Simulation summary

orthorhombic Cs2AgCl3 (Pnma) by r²SCAN+rVV10 → mean Bader charge (Cs) 0.86 e, mean Bader charge (Ag) 0.52 e, mean Bader charge (Cl) -0.75 e
NdPtSn (Pnma) by r²SCAN → formation energy -1.14 eV/atom
weberite-type Gd3NbO7 (Cmcm) by r²SCAN → electrons per atom (filled shells, O 2p) 4.9, band centre from the valence band top (filled shells, O 2p) -2.18 eV
monoclinic Lu2Cr2C3 (C2/m) by r²SCAN → plasma frequency 2.16 eV, rms Fermi velocity 2.59 ×10⁵ m/s, resistivity times mean free path 28.1 ×10⁻¹⁶ Ω m², lowest plasma frequency 1.45 eV, highest plasma frequency 2.98 eV, resistivity times mean free path along best axis 15.1 ×10⁻¹⁶ Ω m²
trigonal K2PdF6 (P-3m1) by r²SCAN shifted to the HSE06 gap → refractive index at long wavelengths 1.63, electronic permittivity 2.66, refractive index at 589 nm 1.66, birefringence at long wavelengths 0.045, birefringence at 589 nm 0.049, Abbe number 34
hexagonal SrScIn (P63/mmc) by r²SCAN → nearest neighbours (Sc–In) 3.05 Å, nearest neighbours (Sr–Sc) 3.57 Å
tetragonal TiPd5In4 (P4/mmm) by r²SCAN → nearest neighbours (Ti–Pd) 2.70 Å, nearest neighbours (Pd–In) 2.81 Å
Y4InTe2 (Cmcm) by r²SCAN+rVV10 → plasma frequency 2.02 eV, rms Fermi velocity 2.88 ×10⁵ m/s, resistivity times mean free path 36.7 ×10⁻¹⁶ Ω m², lowest plasma frequency 1.45 eV, highest plasma frequency 2.46 eV, resistivity times mean free path along best axis 25.9 ×10⁻¹⁶ Ω m²
tetragonal NbSiSb (P4/nmm) by r²SCAN → elastic constant (C11) 265 GPa, elastic constant (C12) 81.8 GPa, elastic constant (C13) 78.8 GPa, elastic constant (C33) 268 GPa, elastic constant (C44) 109 GPa, elastic constant (C66) 133 GPa
orthorhombic Tl5Nb2S4Cl9 (Immm) by r²SCAN+rVV10 → electron density of states mass 3.6 m_e, effective density of conduction states at 300 K 1.7e+20 per cm³, distance to the next conduction band 0.34 eV, hole mass 2.3 m_e, hole density of states mass 6.7 m_e, effective density of valence states at 300 K 4.3e+20 per cm³
tetragonal DyCoC (P42/mmc) by r²SCAN → bulk modulus 139 GPa
monoclinic VO2 (C2/c) by r²SCAN+U → electron mass (at 23° from [101]) 1.0 m_e, electron mass (along b) 2.2 m_e, electron mass (at 16° from [10−1]) 3.4 m_e
cubic YCr2Al20 (Fd-3m) by r²SCAN (remark: metallic, and in good metals electrons carry most of the heat) → bulk over shear modulus 1.63, longitudinal sound speed 7.20 km/s, transverse sound speed 4.18 km/s, mean sound speed 4.64 km/s, Debye temperature 548 K, minimum lattice thermal conductivity 1.4 W/(m K)
orthorhombic Na2Li3CoO4 (Pnnm) by r²SCAN+U → volume 10.4 Å³/atom
monoclinic C10H5BrCl2N2 (P21) by r²SCAN+rVV10 → bulk modulus 13 GPa
tetragonal Fe8Cu (I4/mmm) by r²SCAN → log moment slope with log volume 0.49, hydrostatic bulk modulus 176 GPa
monoclinic HfNbNiSi2 (C2/m) by r²SCAN → states at Fermi level with spin-orbit coupling 0.46 per eV per atom, cohesive energy with spin-orbit coupling 6.07 eV/atom
CeZnGa (P63/mmc) by r²SCAN → elastic constant (C11) 154 GPa, elastic constant (C12) 29.4 GPa, elastic constant (C13) 38.7 GPa, elastic constant (C33) 71.8 GPa, elastic constant (C44) 56.9 GPa
Sr3IrGa (Pmmn) by r²SCAN → formation energy -0.30 eV/atom
monoclinic MnV2Se4 (C2/m) by r²SCAN → elastic constant (C46) -2.5 GPa
tetragonal MoRu2Zn (P4/mmm) by r²SCAN → states at the Fermi level 0.64 per eV per atom
monoclinic Tl2DyHoSe4 (P2/m) by r²SCAN+rVV10 (remark: 4f levels left out) → calculated band gap 1.42 eV
monoclinic Y4CI5 (C2/m) by r²SCAN+rVV10 → reflectance (450 nm) 17 %, reflectance (550 nm) 20 %, reflectance (633 nm) 27 %, reflectance (650 nm) 27 %
hexagonal Sr5In2Al3Sn (P-6m2) by r²SCAN → mean interband ε2 from 800 to 2500 nm 24